crystal; case; theory; remark; result
V_O + NH near the interface of a-SiO₂ on a-InGaZnO₄ (model no. 2); 2.3 Å into the amorphous InGaZnO4 from interface 1; DFT-HSE06; "one site in one model; a metastable level; the glass itself may hold the carrier; the passivant doesn't stay bonded at the defect; includes a wider rearrangement of the stack; this method missed its lab check"; "+2/+1 CTL referenced to the VBM of amorphous InGaZnO₄ 2.25 eV; +1/0 CTL referenced to the VBM of amorphous InGaZnO₄ 0.93 eV"
interstitial H near the interface of amorphous Al2O3 on amorphous InGaZnO4; 0.1 Å into the amorphous Al2O3 from interface 2, bonded to 1 O at charge +1, bonded to 1 Ga at charge -1; DFT-HSE06; "one site in one model; one charge is only metastable; the H stays a proton, with its electrons on the stack's own atoms; its depth differs with its charge; this method missed its lab check"; "+1/0 CTL referenced to the VBM of amorphous InGaZnO₄ 5.25 eV; energy from the +1/0 transition level up to the amorphous InGaZnO₄ CBM -2.62 eV; +1/0 CTL referenced to the VBM of amorphous Al₂O₃ 5.11 eV; energy from the +1/0 transition level up to the amorphous Al₂O₃ CBM 0.33 eV"